Calculated properties

Mo4Cr3 (P6/mmm), neutral Mo vacancy (15-fold site), 28-atom cell, Cr-rich
functional: PBEsol
formation enthalpy: 4.09 eV

RbKSn2Bi2 (P3m1, no. 156), Bi_i^{0}, 24-atom host supercell, chemical potentials taken from the elemental phases
functional: HSE06
remark: doubtful: it includes the strain energy of another functional's geometry
formation enthalpy: 1.45 eV